First-principles data

crystal; system; method; remark; initial-state contribution to the O 1s binding energy shift from the average over O atoms in the defect-free film [eV]; ΔE_B(O 1s, initial state) with respect to the same site in the defect-free cell [eV]
InGaZnO4 (amorphous, low density, 5.53 g/cm³); "O atom (bonded to 3 In and 1 Zn; 3.68 Å from the defect) at interstitial H (charge -1; as a hydroxyl; nearest metals Ga at 2.4 Å, In at 2.6 Å, In at 2.8 Å, Ga at 2.8 Å and In at 2.8 Å)"; r²SCAN; "not checked against measurements; a learned potential made the glass; the structure isn't a minimum in HSE06; metals trap two of the electrons, and in HSE06 such forms are almost never as stable as charge +1; includes a lasting rearrangement of the glass; without the cell's charged background, about 0.2 eV higher per unit of positive charge; with the core hole its sign may differ"; -0.36; 0.00